Calculated properties

Formula & Space group & Case & Functional & Remark & Equilibrium activation energy of diffusion by Ru vacancies, from its most stable site (Ru-rich) [eV] & Equilibrium activation energy of diffusion by Al vacancies, from its most stable site (Ru-rich) [eV] & Equilibrium activation energy of diffusion by Ru vacancies, from its most stable site (Al-rich) [eV] & Equilibrium activation energy of diffusion by Al vacancies, from its most stable site (Al-rich) [eV] \\
\hline
RuAl & Pm3̄m, No. 221 & solute Cd atoms, Δμi ≤ 0 and vacancy E_f ≥ 0 as the only bounds on the rich limits, no limits from other compounds & optB86b-vdW on r2SCAN geometries & the same calculation in r2SCAN missed its lab check; this route is in doubt & 3.81 & 5.91 & 2.55 & 9.68 \\